tetragonal Ru2Al3 (I4/mmm, No. 139), structure type Os2Al3, shear plane (001), shear direction [010], other σ_ij = 0; RPBE; Cauchy shear stress at 1.4% shear strain: 1.50 GPa; Cauchy shear stress at 3.5% shear strain: 3.73 GPa; Cauchy shear stress at 7% shear strain: 7.27 GPa; Cauchy shear stress at 10.5% shear strain: 10.4 GPa; Cauchy shear stress at 14% shear strain: 12.9 GPa; Cauchy shear stress at 17.5% shear strain: 13.9 GPa
low-density non-crystalline InGaZnO4 (mass density 4.75 g/cm³), O atom (neighbours Ga at 1.82 Å (which has 4 O), Ga at 1.85 Å (4 O), In at 2.15 Å (5 O); 3.75 Å from the defect) at an O vacancy (charge +2; the missing O was bonded to 1 In, 1 Ga and 2 Zn; nearest metals Zn at 1.9 Å, Ga at 2.2 Å, In at 2.6 Å, Zn at 2.7 Å and Zn at 3.0 Å); LAK with a full core hole on r2SCAN geometries (remark: such values missed their lab check; a learned potential made the glass; includes a lasting rearrangement of the glass); O K-edge onset energy relative to that of the same atom in the defect-free cell: -0.64 eV; shift of the intensity-weighted mean energy of the O K-edge absorption vs. the same atom with the defect absent: 0.40 eV
amorphous In-Ga oxide (In:Ga = 3:1), O atom (bonded to 2 In and 1 Ga; 3.73 Å from the defect) at two interstitial H from a split H2 (charge 0; as one H on metal and a hydroxyl; the metals nearest to either H are In at 1.9 Å, In at 2.4 Å, Ga at 2.4 Å, In at 2.5 Å and In at 2.9 Å); LAK on r2SCAN geometries (remark: such values missed their lab check; a learned potential made the glass); ¹⁷O quadrupole coupling constant (C_Q): 4.14 MHz
β-Ga2O3 (C2/m, No. 12), N dopant on an O site complexed with a Li interstitial defect (N(O)–Li(i)), charge +1, spin 1/2, on the O site with 3 Ga at a mean 1.87 Å, about C1 symmetry, nucleus: Ga with 5 O at 1.94 to 2.13 Å and 1 N at 1.95 Å, 1.95 Å from the atom with the most spin; HSE06 (remark: the isotropic part lacks core polarization); principal value of A(⁶⁹Ga) closest to zero: -113 MHz; ⁶⁹Ga A-tensor eigenvalue of intermediate magnitude: -119 MHz; gallium-69 hyperfine parameter along the principal axis of strongest coupling: -121 MHz
bimolecular gas-phase exchange Si(OCH3)4 + AlCl3 → SiCl(OCH3)3 + Al(CH3O)Cl2; ωB97X-D3(BJ); distance between the Si and O atoms of the reacting bond in the first reactant: 1.63 angstrom; Mayer bond order (MBO) of the reactive Si–O bond in the first reactant: 1.21; first reactant's Hirshfeld charge on silicon: 0.55 e; R_Al–Cl (reacting bond in reactant 2): 2.07 angstrom; Mayer bond order (MBO) of the reactive Al–Cl bond in the second reactant: 1.27; net atomic charge of Al in the second reactant from Hirshfeld analysis: 0.54 e
Re adatom on a free-standing 1H-MoTe2 monolayer containing a single top-layer Te vacancy; HSE06+rVV10 on r2SCAN+rVV10 geometries (remark: the same calculation in r2SCAN+rVV10 missed its lab check); E_bind at the most favourable binding site, free-atom reference, positive when bound: 5.85 eV; energy relative to an adatom on the pristine sheet at its deepest site: -4.59 eV
Al2O3/SiO2 bilayer on (001) silicon, O atom (bonded to 2 Si at 1.63 to 1.66 Å with an angle of 133°; 3.6 Å from the defect's centre; 0.8 Å into the amorphous SiO2 from the Si/SiO2 interface at the channel's upper face) at a Si dangling bond (backed by three Si) (charge 0; spin moment 1 μB; 0.5 Å into the Si from the Si/SiO2 interface at the channel's upper face) in a stack; r2SCAN ΔSCF on HSE06 geometries (remark: atoms' shifts narrowly missed their lab check; one small model of the interface; the mean of any spin-split line); O 1s core-level shift relative to the same atom in the defect-free structure: -0.01 eV
clean 2×1 Si(001) with all top-layer sites occupied by germanium, neutral S atom on Si's site, 2.36 nm² supercell; rev-vdW-DF2//r2SCAN+rVV10 (remark: r2SCAN+rVV10 missed its lab check; includes a rearrangement of the surface; may include the trapping of the dopant's carrier); E_seg, 9th → 4th layer, under a dimer row (negative if favorable): -1.19 eV
the aqueous equilibrium [Cu(CN)(H2O)3] + CN⁻ ⇌ [Cu(CN)2(H2O)]⁻ + 2 H2O, ligand, in any protonation state: cyanide; ωB97M-V/SMD//B3LYP-D4 with no outer waters (remark: this method missed its lab check; the method's mean absolute error on like measurements is 9.3 log units); common logarithm of the equilibrium binding constant at 25 °C: 15.3; standard reaction free energy ΔG° at 25 °C: -87.3 kJ/mol
free-standing TiO2(001) (α-PbO2-type parent phase, Pbcn, No. 60, thickness of 6 cation layers), 2 HF adsorbed per side per 50 Å², (2×1) surface unit cell, indices of the 4.5 × 5.5 × 4.9 Å bulk cell; one-shot HSE06 on r2SCAN+rVV10 orbitals and geometries (remark: not checked against measurements; sensitive to the arrangement of H; one-shot gaps come out too wide in this compound; the k-mesh can miss a band edge); mean electron affinity of the two faces: 4.05 eV; calculated energy gap (counting any surface states): 4.67 eV
reaction of HCl with In(OH)F(H2O)–OIn(OH)2(H2O) (model compound for In2O3) that cleaves the In–O linkage in aqueous solution, 3 extra explicit H2O, [preassociated etchant] = 1 M, via initial coordination of the entering group to the metal; ωB97M-V/SMD//B3LYP-D4 (remark: this method missed its lab check; the change with temperature is unreliable; the metal has fewer neighbors than in many solids, so may react far more easily than its film; the metal may hold too few waters; ωB97M-V's barriers on metals are below measured ones; forms with a further bridge, which can be much lower, were left out); maximum Gibbs energy rise from the reactants or any minimum to a later transition state at 80 °C: 41.1 kJ/mol; log10 of the per-bond transition state theory rate in s⁻¹ at 80 °C with 1 M preformed etchant complex: 6.8
bare monoclinic ZrO2(001), etch step CHF3(g) → CF2 (near the surface, with no covalent bond to it) + F (on 2 Zr) + H (on 1 O) (CHF3 breaking its C-F bond), 1.07 nm² cell; transition-state theory on r2SCAN+rVV10 (remark: not checked against measurements; other bonds change too; the surface is metastable, as it has a lower form); lg(r/s⁻¹) per free surface site at 25 °C, starting from the gas at a pressure of 1 Torr: 1.5; lg(r/s⁻¹) per free surface site at 250 °C, starting from the gas at a pressure of 1 Torr: 1.6; lg(r/s⁻¹) per free surface site at 600 °C, starting from the gas at a pressure of 1 Torr: 1.9; lg(k/s⁻¹) at 25 °C, reactant already adsorbed: 2.4; lg(k/s⁻¹) at 250 °C, reactant already adsorbed: 6.7; lg(k/s⁻¹) at 600 °C, reactant already adsorbed: 9.1
HfO2 (Pca21), Mg on Hf's site next to Sc on Hf's site, charge 0, spin 1/2, about C1 symmetry, nucleus: O with 2 Hf at 2.12 to 2.16 Å and 1 Mg at 2.43 Å, with the most spin; DD-PBE0 on HSE06 geometries (remark: a lower, rearranged state exists; the electron may be partly the host's own); ¹⁷O Fermi contact term: -41.4 MHz; A_dip(¹⁷O) (A∥ = A_iso + 2A_dip): -118 MHz; ¹⁷O NQCC: -13.6 MHz; Voronoi spin population of the atom: 0.781 electrons
P occupying Al sites at the coincidence-lattice interface of Al3Sc(111) against Ti-terminated TiN(111), Al replaced by a solute atom 1.1 Å from the interface, coverage one solute per 0.87 nm², 1 and 4 surface cells matched, relative rotation 0°, TiN strained -3.4% and -3.4%; r²SCAN (remark: not checked against measurements; an idealized interface, with no sites tried inside the TiN); segregation energy relative to a substitutional site in bulk Al3Sc (negative = favorable segregation): -0.67 eV
4H-SiC, As dopant on a Si site complexed with a Sc dopant on a Si site (As(Si)–Sc(Si)), 4H polytype, charge +1, spin 1/2, on the hexagonal site of Si and the quasi-cubic site of Si, about Cs symmetry, nucleus: Si with 4 C at 1.86 to 1.88 Å, 1.86 Å from the atom with the most spin, mean of 2 alike; DD-PBE0 on HSE06 geometries; Voronoi spin population of the atom: 0.002 electrons
fcc Cu Σ13 (510)[001] symmetric tilt GB with Ru at the boundary, solute in place of Cu, solute density per area 3.07 nm⁻²; LDA + Landauer transport (remark: the same calculation in r2SCAN missed its lab check on pure metals' clean boundaries; what a magnetic solute adds depends strongly on the functional; the functionals differ on the solute's moment; may not be converged; its magnetic state is unsure); specific resistance of the spin-up channel: 0.872 fΩ m²; RA_↓: 0.872 fΩ m²